Task: estimate the r²SCAN on HSE06 geometries result for an O–Mo defect pair (O<sub>i</sub>–Mo<sub>In</sub>) in cubic In<sub>2</sub>O<sub>3</sub> (charge 0, spin 1/2, on the In site with 6 O at a mean 2.19 Å, about C1 symmetry, nucleus: In with 6 O at 2.09 to 2.20 Å, 3.89 Å from the atom with the most spin).
Answer: quadrupolar coupling constant C<sub>Q</sub> of ¹¹⁵In 134 MHz and local spin population from Voronoi analysis 0.004 electrons